| Crystal | Symmetry | System | Functional | Result |
|---|---|---|---|---|
| Pt2CuAl | P4/mmm | Sn substituting for Al, 12.5% Sn | PBE | electronic DOS in a window of about ±0.4 eV centered on the Fermi energy 0.218 states/eV per atom |
| Cd3S2Te | P3m1, #156 | neutral vacant Cd site (next to 1 S and 3 Te), (0001) biaxial strain ε = -3% (indexed on the ordered crystal's axes), 24 atoms per cell | LDA | average displacement of first-nearest-neighbor atoms away from the defect site -0.369 Å; largest displacement of a host atom 0.411 Å |